Computed values

| formula | space group | functional | V/N [Å3/atom] |
|---|---|---|---|
| VW7Mo4Pd4 | I4mm | PET-MAD-S 1.6 (machine-learned potential) | 15.5 |